Computed values

1. Cu2Al3 [P-3m1, #164]: HISS calculated energy band gap 0.00 eV
2. Lu4Co2Sn5 [C2/m, #12]: DFT (r2SCAN) calculated energy band gap 0.00 eV
3. VAu3 [P63/mmc, #194], (0001) slab, 6.9 Å thick: PBEsol+DMFT (remark: not the ground state) calculated energy band gap 0.00 eV
4. Sc3IrGa5 [P-62m, #189], (10-10) slab, 5.7 Å thick: hybrid DFT (HSE06) calculated energy band gap 0.00 eV
5. NiAgAl3 [R3m, #160], (11-20) slab, 5.7 Å thick: hybrid DFT (HSE06) calculated energy band gap 0.00 eV
6. IrAl2 [P-62m, #189], (10-10) slab, 18.4 Å thick: TM calculated energy band gap 0.00 eV
7. ZnTe [R-3m, #166], sheet, layer count 3: HSE06+D3 calculated energy band gap 1.80 eV [observed: bulk ZnTe (F-43m): band gap 2.2 eV (approximate)]
8. CoCl3 [P-31m, #162], sheet, layer count 3: DFT (LDA) calculated energy band gap 0.84 eV
9. Pd2CuAl3 [P-3m1], (11-20) surface, 8.5 Å film: hybrid DFT (HSE06) calculated energy band gap 0.00 eV
10. CaMn4Ge6 [I-42m], (001) surface, 13.1 Å film: hybrid DFT (HSE06) calculated energy band gap 0.00 eV
11. Ti6Sn2O [Fm-3m, #225], (111) slab, 4.8 Å thick: DFT-PBEsol calculated energy band gap 0.00 eV
12. RbMgCrBr6 [P312], (11-20) surface, 13.3 Å film: HISS calculated energy band gap 2.99 eV